Simulation summary

According to DFT-PBEsol, YCuOS (Pmm2) (biaxial ε∥ = +0.8%, (001) plane) has a lowest optical phonon frequency at Γ (imaginary shown as negative) of 85.57 cm-1.
At the r2SCAN+D3(BJ) level, HgSnF6 (P4/mmm) shows a volume of 20.1 Å³/atom.
At the rigid-ion Morse (force field) level, Mg₃Zn₅O₈ (P3m1) (sheared by +3% between the [112̄0] and [0001] axes) shows an elastic strain energy of 1.362 meV per atom and a shear stress σs of 1.234 GPa.
At the GW (G0W0 from PBE) level, zinc selenide shows a calculated band gap of 2.39 eV. As measured, ZnSe (F-43m) has a band gap of 2.7 eV (zincblende, 298 K).
At the PET-MAD-S 1.6 (machine-learned potential) level, Al₃N₂As (P3m1) shows a polycrystalline shear modulus in the Voigt-Reuss-Hill approximation of 59.93 GPa, a Hill-averaged Young's modulus of 156.3 GPa, a C11 of 192.8 GPa, a C12 of 74.75 GPa, a C13 of 100.8 GPa and a C33 of 289.8 GPa.
According to Tersoff (force field), Ge₇Si (Pmm2) (biaxial ε∥ = +1.5%, (100) plane) has an elastic strain energy of 5.403 meV per atom and an average of the two in-plane principal stresses (tension taken as positive) of 2.537 GPa.
At the DFT-PBEsol level, Ga₅P₃As₂ (Imm2) (in the In₅P₃As₂ lattice) (remark: doubtful) shows a polycrystalline shear modulus in the Voigt-Reuss-Hill approximation of 33.15 GPa, a Hill-averaged Young's modulus of 65.11 GPa, a Poisson's ratio (Voigt–Reuss–Hill average) of -0.018, a polycrystalline longitudinal elastic wave velocity vl of 4.190 km/s, an isotropic aggregate VS of 2.989 km/s and a ΘD (elastic) of 323.3 K.
At the DFT-PBEsol level, Ga₃Al₂NSb₄ (Imm2) shows a formation energy per atom of -0.01 eV per atom.
According to DFT-PBEsol, scandium aluminate (R3c) has a lowest optical phonon frequency at Γ (imaginary shown as negative) of 236.8 cm-1, a direction-averaged optical dielectric constant of 4.242, a polarization-averaged long-wavelength refractive index of 2.060 and a birefringence (ne − no) of -0.065.
At the DFT-PBEsol level, cubic PbZrO3 (Pm-3m) shows an average electron effective mass of 0.27 m0.
At the MACE-MPA-0 (machine-learned potential) level, Ga₄PAs₃ (R3m) shows a formation energy per atom of -0.37 eV per atom.
According to SevenNet-l3i5 (machine-learned potential), MgZnO₂ (P3m1) has a volume of 12.3 Å³/atom.